Computed values

hexagonal LuPdIn in #189, relaxed using the r2SCAN functional
functional: PBEsol + Boltzmann transport with a constant mean free path
remark: not checked against measurements
[ρ(B) − ρ(0)]/ρ(0) (orbital, B ⊥ J, mean of three axes, Bλ = 100 T nm): 2.5 %
[ρ(B) − ρ(0)]/ρ(0) (orbital, B ⊥ J, mean of three axes, Bλ = 1000 T nm): 51 %
longitudinal orbital magnetoresistance Δρ/ρ at Bℓ = 100 T nm, averaged over three axes: 1.0 %
longitudinal orbital magnetoresistance Δρ/ρ at Bℓ = 1000 T nm, averaged over three axes: 16 %

hexagonal GaN, Fe at an interstitial site, charge +1, spin 3/2, about C3v symmetry, nucleus: Fe with 3 N at 2.11 Å and 6 Ga at 2.29 to 2.53 Å, part of the defect and with the most spin
functional: PBEsol on HSE06 geometries
atomic spin population (Voronoi partitioning): 2.613 electrons

clean Mo(110) vs. amorphous SiO2 with 4.1 OH/nm², initial uptake of MoO2Cl2 after the inhibitor bis(dimethylamino)dimethylsilane (100 Pa; a layer with a one-molecule gap in each cell wherever it stays), under 10 Pa of precursor
functional: transition-state theory on r2SCAN+rVV10 (no better than guessing on published processes)
remark: this method missed its lab check on sticking probabilities; first steps on ideal surfaces, not a film's selectivity; one patch of a glass that a learned potential made; the slab has a lower form; this approach missed its lab check on selectivity; uptake on Mo(110) is rough
log10 of the uptake selectivity for Mo(110) over SiO2 (ratio of rates) at 250 °C: 5.3

gaseous GeCl2(OH), name: dichloro(hydroxo)germanium
functional: ωB97M-V without VV10//ωB97X-D3(BJ)
electric dipole moment: 1.97 D

gaseous Pd(hfac)2, name: bis(hexafluoroacetylacetonato)palladium
functional: ωB97X-D3(BJ)
zero-point energy: 3.749 eV

Mg in place of one Si atom 1.9 Å below the Si-terminated TaSi2(10-12) surface
functional: RPBE on rescaled rev-vdW-DF2 geometries
remark: the same calculation in rev-vdW-DF2 missed its lab check on pure metals
E_sub (Mg replacing Si, solid Mg and Si as references): 2.03 eV
impurity segregation energy, E(this site) − E(same site type 4.2 Å deep): 0.46 eV

diamond cubic Si in Fd-3m, N on Si's site next to Pt on Si's site, charge 0, spin 1/2, about C1 symmetry, nucleus: Si with 4 Si at 2.35 to 2.37 Å, 3.83 Å from the atom with the most spin
functional: PBEsol on HSE06 geometries
remark: this charge is never the stable one
atomic spin population (Voronoi partitioning): 0.040 electrons

the reaction NH3* + I* → NH2* + HI* on N/Ti-terminated TiN(100)
functional: rev-vdW-DF2
remark: not checked against measurements
reaction energy relative to isolated adsorbed species, without coadsorbate interactions: 2.01 eV

gas-phase reaction C2H6 → 2 CH3
functional: PBE0-D3(BJ)
ΔHr(T = 298 K): 372.0 kJ mol⁻¹
ΔS at 298 K and 1 bar: 162 J/(mol K)

cubic RuAl in #221
functional: r2SCAN meta-GGA
unrelaxed bulk modulus (homogeneous strain, fixed internal coordinates): 222 GPa

gaseous HfCpH, name: (cyclopentadienyl)hydridohafnium
functional: ωB97M-V without VV10//ωB97X-D3(BJ)
remark: not checked against measurements; a ground state's spin is unsure; spin-contaminated; a structure keeps a stray imaginary mode
mean static electronic polarizability ⟨α⟩: 16.9 Å3

α-GeSe in Pnma, interstitial Zn
functional: r2SCAN+rVV10
QTAIM charge of the Zn atom with the defect in the +2 charge state: 0.69 e
QTAIM charge of the Zn atom with the defect in the 0 charge state: 0.54 e

SiOCH model surface of methylated a-SiO2 (2.8 Si-CH3/nm², 1.4 OH/nm²), reaction O-H* + Ru(tmm)(CO)3 → O-Ru(CO)3(tmm·H)* (Ru(tmm)(CO)3 = tricarbonyl(trimethylenemethane)ruthenium) at a full inhibitor layer of bis(dimethylamino)dimethylsilane (bound by SiMe2(NMe2)2 + H* → SiC4H12N* + C2H7N; 0.7 per nm²), A = 1.45 nm², P = 10 Pa
functional: transition-state theory on r2SCAN+rVV10
remark: not checked against measurements; one patch of a glass that a learned potential made; the slab may have a lower form; with estimated vibrations
log10 of the attempt frequency for reaction from the adsorbed state in s⁻¹ at 250 °C: 13.1
log10 of the forward rate constant from the adsorbed state (s⁻¹) at 250 °C: -4.5

tetragonal Sc2Ni2Sn in #127, relaxed using the r2SCAN functional
functional: r2SCAN + Boltzmann transport with a constant mean free path
remark: this method missed its lab check; the mean Hall coefficient's sign depends on the scattering that is assumed; so anisotropic that a polycrystal's value can lie far from the mean
ordinary Hall coefficient R0 at 295 K in a weak field parallel to a (negative for electron-like carriers): -0.364 ×10⁻¹⁰ m³/C
ordinary Hall coefficient R0 in the low-field limit (T = 295 K, H ∥ c, negative for electrons): -5.18 ×10⁻¹⁰ m³/C
ordinary RH at 295 K (low-field limit, directional average, negative if electron-like): -1.97 ×10⁻¹⁰ m³/C

LaF3(0001), ligand transfer F* + SiCl2(CH3)2 → Cl* + SiFCl(CH3)2, which hands Cl to a top La atom (originally bonded to 9 F), 1.33 nm² cell
functional: r2SCAN+rVV10
remark: other bonds change too
d(Cl–La) of the new bond in the product: 3.12 Å

amorphous InGaZnO4 of low density (5.53 g/cm³), Zn atom (bonded to 4 O; 3.03 Å from the defect) at interstitial H (charge +1; as a hydroxyl; nearest metals Zn at 2.5 Å, Ga at 2.5 Å, Zn at 2.5 Å, Ga at 2.7 Å and Zn at 3.0 Å)
functional: r2SCAN meta-GGA
remark: such values missed their lab check; a learned potential made the glass
C_Q(⁶⁷Zn): 19.9 MHz
asymmetry parameter η of the electric field gradient tensor: 0.27

orthorhombic Ni2Si in #62, (101) surface plane, outer planes as cut: Ni/Ni/Ni/Si at depths of 0.0/0.1/0.4/0.7 Å, axes: 5.0 × 3.7 × 7.0 Å
functional: r2SCAN+rVV10//rev-vdW-DF2
remark: not checked against measurements
surface energy σ (at mid-range chemical potentials): 3.02 J m⁻²

clean NiSi(010) (Pnma setting, b the shortest axis), O atom (bonded to 2 Si and Ni of the surface) of reacted O3 (split into O (on Si) and 2 × O (on Ni and Si)), areal coverage of 0.89 per square nanometer
functional: RPBE ΔSCF on r2SCAN+rVV10 geometries
remark: its lab check passed, but had no case like this; the thin slab distorts; the surface is metastable, as it has a lower form; other products may be lower
oxygen 1s electron binding energy below the Fermi level after calibration against a single experimental peak: 531.02 eV

O vacancy near the amorphous Al2O3/amorphous SiO2 interface, 1.2 Å deep in the a-Al2O3 layer measured from interface 2, bonded to 2 Al
functional: HSE06 hybrid DFT
remark: one site in one model; includes a wider rearrangement of the stack; not converged with the cell's size; a lower structure may be missing; this method missed its lab check
defect effective U parameter centered on charge state +1: -0.80 eV

planar-constrained hexagonal h-ZnO with 8.33% of the cations replaced by Mg, cell and ions relaxed to zero stress, single Zn44Mg4O48 SQS cell
functional: HSE06 on r2SCAN+rVV10 geometries
remark: not checked against measurements
valence-band-edge shift from the wurtzite phase, referenced to the anions: -0.01 eV
conduction band minimum relative to that of the wurtzite phase, anion-aligned: 0.06 eV

Σ79 (11 1 6)[11-2] symmetric tilt grain boundary in bcc Ta
functional: PBEsol+SOC + Landauer transport
remark: the same calculation in r2SCAN missed its lab check
specific resistance (resistance × area): 0.779 fΩ m²
mean probability of electron backscattering at the interface: 58.1 %
Landauer–Büttiker conductance per unit area: 0.7448 ×10¹⁵ S/m²

Ruddlesden-Popper-type Sr5Ti4O13, (001) film at +2% biaxial strain, space group Cmc21
functional: r2SCAN+rVV10
remark: not checked against measurements
normalized projection of the VBM onto O atoms: 0.98
normalized projection of the CBM onto Ti atoms: 0.90
normalized projection of the CBM onto O atoms: 0.06

Si(OCH3)4 + Si2H6 → SiH(OCH3)3 + CH3OSiH2SiH3 (gas-phase ligand exchange)
functional: transition-state theory with Eckart tunneling on PBE0-D3(BJ)//ωB97X-D3(BJ)
remark: not checked against measurements
log10 rate constant (cm3 molecule-1 s-1, 100 °C, high-P limit): -30.2
log10 rate constant (cm3 molecule-1 s-1, 200 °C, high-P limit): -27.0
log10 rate constant (cm3 molecule-1 s-1, 300 °C, high-P limit): -24.9
log10 rate constant (cm3 molecule-1 s-1, 400 °C, high-P limit): -23.4

amorphous Si3N4 surface with 4.3 NH2 nm⁻² and 4.3 NH nm⁻², tricarbonyl(trimethylenemethane)ruthenium adsorbed on a full inhibitor layer of butanoic acid (bound by nPrCOOH + NH2* → C4H7O2* + NH3; 4.3 per nm²), A = 1.16 nm², P = 10 Pa
functional: transition-state theory on optB88-vdW//r2SCAN+rVV10
remark: not checked against measurements; one patch of a glass that a learned potential made; the slab has a lower form; with estimated vibrations
log10 θeq of the intact molecule at 250 °C, neglecting reactions: -7.0

D022 Al3Ti(112) under a thin melt-quenched TiN layer, surface cell of 110 Å², layer of 44 atoms/nm², ensemble average over 2 samples
functional: r2SCAN + Boltzmann transport
remark: this method missed its lab check on pure metals; a learned potential made the layer; so thin a layer can crystallize, which makes the result depend on the cell
surface diffuseness 1 − p (0 = fully specular): 0.889
direction-averaged (ρ − ρ_bulk)·d per surface of a thick film: 22.44 μΩ cm nm
thickness-normalised excess resistivity Δρ·d for one surface of a thick film, current in the [11-1] direction: 26.48 μΩ cm nm
thickness-normalised excess resistivity Δρ·d for one surface of a thick film, current in the [1-10] direction: 18.41 μΩ cm nm

e + Ga(NCO) → Ga+ + NCO- + e (ion-pair production, gas phase)
functional: B2GP-PLYP-D3(BJ)//ωB97X-D3(BJ)
remark: not checked against measurements
thermochemical threshold Eth(0 K): 7.13 eV

clean TiO2 anatase (101), ordered monolayer of the amine C12H27N (R-NH2 → RNH2*, R = dodecyl), 3.45 molecules/nm², 2 per cell
functional: r2SCAN+rVV10 on rev-vdW-DF2 geometries
remark: not checked against measurements
monolayer formation energy per molecule from the uncoated substrate and the vapor (negative values favorable): -2.18 eV

the gas-phase dissociation MoPhCl5 → MoCl5 + Ph
functional: ωB97M-V//ωB97X-D3(BJ)
remark: not checked against measurements
ΔE_diss(0 K): 0.62 eV

amorphous In-Ga-Zn oxide (In:Ga:Zn = 3:1:2), nearest metal to an H on metal at interstitial H (charge -1)
functional: HSE06 ΔSCF on r2SCAN geometries
remark: not checked against measurements; a learned potential made the glass; without the cell's charged background, about 0.2 eV higher per unit of positive charge; some sites aren't minima in HSE06; some sites include a lasting rearrangement of the glass; most sites probably have a lower form
average Zn 2p BE shift for the 4 sites with 3 O and 1 H nearest neighbors (vs. the Zn mean in the defect-free film): -0.09 eV
average Zn 2p BE shift for the 6 sites with 4 O and 1 H nearest neighbors (vs. the Zn mean in the defect-free film): 0.07 eV

a free-standing (100) film of 2 cation layers cut from β (C2/m) Ga2O3, indexed on a 12.2 × 3.0 × 5.8 Å cell, bare
functional: one-shot HSE06 on r2SCAN+rVV10 orbitals and geometries
remark: not checked against measurements
surface energy σ (mean of both faces): 0.49 J m⁻²
energy relative to the bulk β (C2/m) phase: 269.7 meV per cation

Σ = 3 [1-10] (22-1)//(001) asymmetrical tilt boundary in NaCl-type MgO
functional: HSE06 hybrid DFT
remark: not checked against measurements
work of separation of the interface: 1.04 J m⁻²

bare α-Al2O3(0001), ordered monolayer of the amine C12H27N (R-NH2 → RNH2*, R = dodecyl), 2.56 molecules per nm², 1 per cell
functional: BEEF-vdW on rev-vdW-DF2 geometries
remark: this kind of calculation missed its lab check; such changes were mostly too negative
work function change upon coating (vacuum level shift, no band bending): -1.75 eV